First-principles data

Compound & Symmetry & Case & Functional & Result \\
\hline
LiLa2O2(PO4) & C2, monoclinic & - & r2SCAN+rVV10 & ρ 5.14 g/cm³; decomposition energy ΔE_d (compound minus competing phases) 42 meV per atom; cohesive energy E_c 6.32 eV per atom \\
PbNb2CCl2 & P-3m1, trigonal & wavelength: 633, thickness: 10 & PBEsol, for the best-conducting or the mean polarisation & lowest plasmon excitation energy (polarization-averaged or polarized along the best-conducting direction) 8.24 eV \\